According to r2SCAN meta-GGA, CdGa4Sb4Te [Imm2] has a cell volume per atom of 30.0 Å³ per atom.
According to r2SCAN meta-GGA, boron oxide (B2O3) [P2, No. 3] has a formation energy per atom of -2.52 eV/atom. As measured, B2O3 (phase not stated) has a formation enthalpy of -1272.8 kJ/mol (298 K, crystalline).